DFT results

crystal  symmetry  system  functional  remark  result
Mn₃Cu₃ZnAl₅  P4mm  -  DFT (PBE)  -  DOS within ~0.4 eV of E_F 0.439 states/eV per atom; near-E_F spin polarization -18.40 %; highest spin magnetic moment among all atomic sites 2.310 Bohr magnetons
CuVPCl  Fmm2  -  PBE+D3(BJ)  not the ground state  DOS within ~0.4 eV of E_F 0.716 states/eV per atom; highest spin magnetic moment among all atomic sites 1.704 Bohr magnetons
GaMn  Pm3̄m  -  SCAN  not the ground state; doubtful  DOS within ~0.4 eV of E_F 0.738 states/eV per atom
Rh₅B₄  P6₃/mmc  at 2 GPa  AM05  -  DOS within ~0.4 eV of E_F 0.326 states/eV per atom
Mo₇CrN₈  P3m1  +2.4% biaxial strain in the (0001) plane  BLYP  doubtful: the average over energy may be far from the value at the Fermi level itself, and can even change the other way  DOS within ~0.4 eV of E_F 0.457 states/eV per atom
MnCoPt₂  Pmmm  -3.6% uniaxial strain along [100], other dimensions held  DFT (PBEsol)  -  DOS within ~0.4 eV of E_F 1.005 states/eV per atom; highest spin magnetic moment among all atomic sites 3.177 Bohr magnetons; uniaxial tensile stress (negative in compression) -18.20 GPa
La4Ni3O10  I4/mmm  -  DFT (PBE)  -  DOS within ~0.4 eV of E_F 0.222 states/eV per atom
YCr₆Ge₆  P6/mmm  -  revTPSS  -  DOS within ~0.4 eV of E_F 0.744 states/eV per atom
ReSSe  P3m1  -  optB88-vdW  -  DOS within ~0.4 eV of E_F 0.872 states/eV per atom
HfNbTi2O8  Pmmm  -  vdW-DF-cx  doubtful: the cells may be in different spin or electronic states, so their differences needn't come from the stated change  DOS within ~0.4 eV of E_F 0.458 states/eV per atom
MgHgTe₁₀  C2/m  at 4 GPa  PW91  -  DOS within ~0.4 eV of E_F 0.389 states/eV per atom
WMoN₂  P3m1  P3m1 order with 12% unlike pairs  SCAN  -  DOS within ~0.4 eV of E_F 0.332 states/eV per atom
TaW₂N₃  P6̄m2  -  DFT (PBE)  -  DOS within ~0.4 eV of E_F 0.384 states/eV per atom
TiIr₃O₈  P2/m  +3% uniaxial strain along [001]  r2SCAN meta-GGA  -  DOS within ~0.4 eV of E_F 0.395 states/eV per atom
Zr₃Si₃P₈  P6̄  at 5 GPa  r2SCAN meta-GGA  -  DOS within ~0.4 eV of E_F 0.263 states/eV per atom
ReMoN2O2  Pc  at 4 GPa  DFT-LDA  -  DOS within ~0.4 eV of E_F 0.311 states/eV per atom
TiMoN₂  P6̄  +4.5% biaxial strain in the (0001) plane, other dimensions held  WC  -  DOS within ~0.4 eV of E_F 0.211 states/eV per atom
KRuO₄  I4₁/a  +4.5% biaxial strain in the (110) plane, other dimensions held  DFT (PBEsol)  doubtful: the average over energy may be far from the value at the Fermi level itself, and can even change the other way  DOS within ~0.4 eV of E_F 0.544 states/eV per atom; near-E_F spin polarization 56.46 %
TiTa2Nb3N6  P3m1  +0.8% biaxial strain in the (0001) plane  rev-vdW-DF2  -  DOS within ~0.4 eV of E_F 0.311 states/eV per atom
Ba2Ni5Ge4  C2/m  +0.8% biaxial strain in the (010) plane  r2SCAN meta-GGA  -  DOS within ~0.4 eV of E_F 0.561 states/eV per atom; strain energy 1.125 meV per atom; avg. in-plane stress (+ = tension) 1.214 GPa
Sn2WMoSe8  Imm2  -1.2% uniaxial strain along [001]  SCAN  -  DOS within ~0.4 eV of E_F 0.203 states/eV per atom
Ta₅N₆  P6₃/mcm  +4.5% biaxial strain in the (10-10) plane  rev-vdW-DF2  -  DOS within ~0.4 eV of E_F 0.290 states/eV per atom
Ti₂SeTe₃  P3̄m1  -  DFT-LDA  -  DOS within ~0.4 eV of E_F 0.700 states/eV per atom
Sn₂S₂SeTe  P3m1  -0.5% uniaxial strain along [0001]  PBE+D3(BJ)  -  DOS within ~0.4 eV of E_F 0.264 states/eV per atom; strain energy 0.073 meV per atom; uniaxial tensile stress (negative in compression) -0.143 GPa
Ta5CrC6  Cmmm  -  RPBE  -  DOS within ~0.4 eV of E_F 0.317 states/eV per atom; near-E_F spin polarization 0.35 %; highest spin magnetic moment among all atomic sites 2.040 Bohr magnetons
CrMnV2O8  C2/m  +1% biaxial strain in the (001) plane  DFT-LDA  -  DOS within ~0.4 eV of E_F 0.346 states/eV per atom; near-E_F spin polarization 37.23 %; highest spin magnetic moment among all atomic sites 3.360 Bohr magnetons; strain energy 1.472 meV per atom; avg. in-plane stress (+ = tension) 2.443 GPa
bct Sn  I4/mmm  -  DFT (PBEsol)  -  DOS within ~0.4 eV of E_F 0.545 states/eV per atom
NbReP  Pnma  -  DFT (PBE)  -  DOS within ~0.4 eV of E_F 0.712 states/eV per atom
V₄Ni₄GeSi₃  Pm  -  DFT (PBEsol)  -  DOS within ~0.4 eV of E_F 0.814 states/eV per atom
MgMn2Se4  Fd-3m  -  DFT-LDA  doubtful  DOS within ~0.4 eV of E_F 0.820 states/eV per atom; near-E_F spin polarization -69.49 %
W₂Hf₂SeSTe₆  Pm  -  DFT-LDA  -  DOS within ~0.4 eV of E_F 0.395 states/eV per atom
B2 MnPd  Pm-3m  -  r2SCAN meta-GGA  doubtful  DOS within ~0.4 eV of E_F 0.481 states/eV per atom